Computed values

r²SCAN+rVV10 gives amine-functionalized monoclinic HfO2(001) with 3.8 NH2/nm² and 3.8 OH/nm², both in bridging sites, after HF adsorption at 5.7 molecules/nm² (A = 1.05 nm² per surface cell) (remark: a rebuilt layer, which a real surface needn't reach; from a provisional projection; the starting surface has a lower form) a mean ICOHP per H–N bond, added H with 1 N neighbours of -8.83 eV and an ICOBI bond index of the H–N bonds, averaged over added H with N coordination number 1 of 0.87. r²SCAN+rVV10 gives AlN(10-10) (initially clean) + 1.1 HBr(ads) per nm² (A = 0.93 nm² per surface cell) (remark: from a provisional projection) a mean ICOHP per H–N bond, added H with 1 N neighbours of -8.52 eV and an ICOBI bond index of the H–N bonds, averaged over added H with N coordination number 1 of 0.85.